Computed values

* Rh₂NiTi₃ (No. 123): DFT-r2SCAN mass per unit volume 7.900 g/cm^3, mean distance to the closest neighbouring atom 2.636 Å, cell length a 2.985 Å, c-axis lattice parameter 9.627 Å, mean distance between the nickel site and the 8 closest atoms 2.594 Å
* CdGa₂Ni₆ (No. 12): DFT-r2SCAN mass per unit volume 9.202 g/cm^3, mean distance to the closest neighbouring atom 2.440 Å, cell length a 4.370 Å, unit-cell edge length b 12.87 Å, c-axis lattice parameter 4.386 Å, β (conventional cell) 118.0 deg
* NbSnPtS6 (P3m1): r²SCAN+rVV10 mass per unit volume 5.379 g/cm^3, mean distance to the closest neighbouring atom 2.477 Å, cell length a 3.532 Å, c-axis lattice parameter 17.12 Å, mean distance between the niobium site and the 6 closest atoms 2.508 Å
* Sn₄Pt₅Ag₃Zr₄ (No. 215): DFT-r2SCAN mass per unit volume 11.87 g/cm^3, mean distance to the closest neighbouring atom 2.851 Å, cell length a 6.689 Å, mean distance between the platinum site and the 8 closest atoms 2.888 Å
* RhRu6Pt (P-6m2): DFT-r2SCAN mass per unit volume 13.69 g/cm^3, mean distance to the closest neighbouring atom 2.658 Å, cell length a 5.430 Å, c-axis lattice parameter 4.297 Å, mean distance between the ruthenium site and the 12 closest atoms 2.687 Å
* Ag₃NiIr₂ (No. 12): DFT-r2SCAN mass per unit volume 14.21 g/cm^3, mean distance to the closest neighbouring atom 2.701 Å, cell length a 9.591 Å, unit-cell edge length b 2.718 Å, c-axis lattice parameter 7.649 Å, β (conventional cell) 116.0 deg
* ZrSnS₂Se₂ (No. 12): r²SCAN+D3(BJ) mass per unit volume 4.830 g/cm^3, mean distance to the closest neighbouring atom 2.618 Å, cell length a 13.85 Å, unit-cell edge length b 3.717 Å, c-axis lattice parameter 6.505 Å, β (conventional cell) 117.5 deg
* AgLiSr₂P₂ (No. 25): DFT-r2SCAN mass per unit volume 4.220 g/cm^3, mean distance to the closest neighbouring atom 2.742 Å, cell length a 4.273 Å, unit-cell edge length b 4.330 Å, c-axis lattice parameter 14.97 Å, mean distance between the silver site and the 3 closest atoms 2.529 Å
* Ag₄CuCo₃ (No. 156): r²SCAN+rVV10 mass per unit volume 9.879 g/cm^3, mean distance to the closest neighbouring atom 2.572 Å, cell length a 2.710 Å, c-axis lattice parameter 17.75 Å, Ag-site bond distance averaged over the first neighbor shell 2.723 Å
* ordered ZnGa₀.₅In₀.₅ (No. 51): DFT-PBEsol mass per unit volume 7.275 g/cm^3, mean distance to the closest neighbouring atom 2.753 Å, cell length a 4.138 Å, unit-cell edge length b 4.101 Å, c-axis lattice parameter 8.480 Å, mean distance between the indium site and the 12 closest atoms 3.075 Å
* BeNa₂GeP₂ (No. 156): DFT-r2SCAN mass per unit volume 2.695 g/cm^3, mean distance to the closest neighbouring atom 2.507 Å, cell length a 3.653 Å, c-axis lattice parameter 10.11 Å, mean distance between the phosphorus site and the 3 closest atoms 2.259 Å
* C₈H₁₈P₂O₄ (No. 12): r²SCAN+D3(BJ) mass per unit volume 1.263 g/cm^3, mean distance to the closest neighbouring atom 1.136 Å, cell length a 12.89 Å, unit-cell edge length b 6.714 Å, c-axis lattice parameter 7.692 Å, β (conventional cell) 108.5 deg
* SrO4 (C2/c): DFT-r2SCAN mass per unit volume 4.063 g/cm^3, mean distance to the closest neighbouring atom 1.585 Å, cell length a 4.906 Å, unit-cell edge length b 7.958 Å, c-axis lattice parameter 6.361 Å, β (conventional cell) 93.51 deg
* Hg7Cu (Cmmm): DFT-PBEsol mass per unit volume 14.32 g/cm^3, cell length a 8.041 Å, unit-cell edge length b 14.62 Å, c-axis lattice parameter 2.895 Å, mean distance between the mercury site and the 12 closest atoms 3.159 Å
* Sn₄HfS₇Se₃ (No. 156): r²SCAN+rVV10 mass per unit volume 5.180 g/cm^3, mean distance to the closest neighbouring atom 2.596 Å, cell length a 3.700 Å, c-axis lattice parameter 30.14 Å, mean distance between the hafnium site and the 6 closest atoms 2.605 Å
* Pd4SnSb (P4mm): DFT-PBEsol mass per unit volume 10.61 g/cm^3, mean distance to the closest neighbouring atom 2.638 Å, cell length a 3.971 Å, c-axis lattice parameter 6.610 Å, Pd-site bond distance averaged over the first neighbor shell 2.832 Å
* KLiMnO2 (C2/m), spins alternating (010) planes: DFT-PBEsol mass per unit volume 3.326 g/cm^3, mean distance to the closest neighbouring atom 2.153 Å
* YSrBaSbO₆ (No. 82): DFT-HSE06 mass per unit volume 6.098 g/cm^3, mean distance to the closest neighbouring atom 2.157 Å, cell length a 5.869 Å, c-axis lattice parameter 8.404 Å, mean distance between the antimony site and the 6 closest atoms 1.988 Å
* LaAgRb₂Cl₆ (No. 225), (110) plane strained biaxially by -1.5%: DFT-r2SCAN mass per unit volume 3.271 g/cm^3, mean distance to the closest neighbouring atom 2.894 Å, shortest Ag–X distance (X in the first shell) 2.632 Å, largest Ag–ligand distance in the first coordination shell 2.708 Å, strain along the (110) plane normal 1.936 %
* CsCdCO₃H (No. 187): DFT-r2SCAN mass per unit volume 4.569 g/cm^3, mean distance to the closest neighbouring atom 1.761 Å, cell length a 5.456 Å, c-axis lattice parameter 4.319 Å, mean distance between the cesium site and the 6 closest atoms 2.851 Å
* ordered Mg₀.₅Hg₀.₅S₀.₂₅Se₀.₇₅ (No. 160): DFT-HSE06 mass per unit volume 5.530 g/cm^3, mean distance to the closest neighbouring atom 2.564 Å, cell length a 4.252 Å, c-axis lattice parameter 41.35 Å, mean distance between the magnesium site and the 4 closest atoms 2.569 Å
* HfWS₄ (No. 35): r²SCAN+D3(BJ) mass per unit volume 6.790 g/cm^3, mean distance to the closest neighbouring atom 2.442 Å, cell length a 3.310 Å, unit-cell edge length b 12.43 Å, c-axis lattice parameter 5.831 Å, mean distance between the hafnium site and the 6 closest atoms 2.522 Å
* PtTiGe (No. 215): DFT-r2SCAN mass per unit volume 9.566 g/cm^3, mean distance to the closest neighbouring atom 2.576 Å, cell length a 6.029 Å
* NiRhPrGeSb (No. 129): DFT-PBEsol mass per unit volume 9.125 g/cm^3, mean distance to the closest neighbouring atom 2.591 Å, cell length a 4.228 Å, c-axis lattice parameter 10.12 Å, mean distance between the germanium site and the 4 closest atoms 2.372 Å
* Pd4Si (P4/nmm): DFT-PBEsol mass per unit volume 10.14 g/cm^3, mean distance to the closest neighbouring atom 2.475 Å, cell length a 3.929 Å, c-axis lattice parameter 9.628 Å, Pd-site bond distance averaged over the first neighbor shell 2.643 Å [measured: Pd4Si (amorphous): density 10.3 g/cm³ (298 K)]
* Li₈Pt (No. 139): DFT-r2SCAN mass per unit volume 2.734 g/cm^3, mean distance to the closest neighbouring atom 2.646 Å, cell length a 8.653 Å, c-axis lattice parameter 4.066 Å, mean distance between the lithium site and the 12 closest atoms 2.908 Å
* ordered CdS₀.₄Se₀.₄Te₀.₂ (No. 1): DFT-PBEsol mass per unit volume 6.752 g/cm^3, mean distance to the closest neighbouring atom 2.669 Å, cell length a 6.959 Å, unit-cell edge length b 7.891 Å, c-axis lattice parameter 8.932 Å
* Heusler SnCo₂Mn, ε_[110] = +1%, uniaxial: DFT-PBEsol mass per unit volume 9.388 g/cm^3, mean distance to the closest neighbouring atom 2.549 Å, shortest Mn–X distance (X in the first shell) 2.548 Å, largest Mn–ligand distance in the first coordination shell 2.569 Å, ⟨ε_⊥⟩ -0.294 %
* AuBi (P21/m): DFT-PBEsol mass per unit volume 14.28 g/cm^3, mean distance to the closest neighbouring atom 2.887 Å, cell length a 4.124 Å, unit-cell edge length b 4.209 Å, c-axis lattice parameter 5.790 Å, β (conventional cell) 110.0 deg
* TiNi₅Co (No. 107): DFT-r2SCAN mass per unit volume 8.405 g/cm^3, mean distance to the closest neighbouring atom 2.465 Å, cell length a 2.544 Å, c-axis lattice parameter 24.44 Å, mean distance between the titanium site and the 12 closest atoms 2.599 Å
* YGaCl6 (R-3): DFT-HSE06 mass per unit volume 3.091 g/cm^3, mean distance to the closest neighbouring atom 2.412 Å, cell length a 6.331 Å, c-axis lattice parameter 17.24 Å, mean distance between the yttrium site and the 6 closest atoms 2.652 Å
* B₂Al₄N₃As₃ (No. 156): DFT-r2SCAN mass per unit volume 3.934 g/cm^3, mean distance to the closest neighbouring atom 1.931 Å, cell length a 2.958 Å, c-axis lattice parameter 22.08 Å, B-site bond distance averaged over the first neighbor shell 1.705 Å